First-principles data

- CsTlZnB₂O₅ in P1, triclinic: r²SCAN net moment 0.0 μB/atom
- CdBe3Te4 in I-42m: r2SCAN+rVV10 density 5.38 g/cm³, energy above competing phases 37 meV/atom, cohesive energy 3.31 eV/atom
- ferroelectric LiTaO₃: HSE calculated least direct gap 5.41 eV; vs experiment: smallest direct gap = 4.9 eV (298 K)
- KAl3Ge in P4/nmm: r2SCAN+rVV10 bulk modulus 37 GPa
- Hf2AlN MAX phase in P63/mmc, (10-10) surface: RPBE adsorption energy of O by RPBE -2.53 eV
- HoNi₆Pt₂₄Pb in P4/mmm, tetragonal: r²SCAN (remark: 4f moments left out; the magnetic order is undecided) largest atomic moment 1.24 μB, magnetisation 0.18 T, size of the spin polarisation at Fermi level 2 %, lead of parallel spins over the best other order -4 meV per magnetic atom
- Cu₄Al₄Si₇Se₁₈ in C2, monoclinic: HSE calculated band gap 2.0 eV
- Na3Zn4InF12 in Pmc21: HSE calculated least direct gap 3.56 eV, calculated band gap with spin-orbit coupling 3.44 eV